First-principles data

formula & space group & method & Bader volume averaged over Ta sites [Å^3] & Bader volume averaged over V sites [Å^3] \\
\hline
TaV & Cmcm, orthorhombic & DFT-r2SCAN & 18.6 & 13.1 \\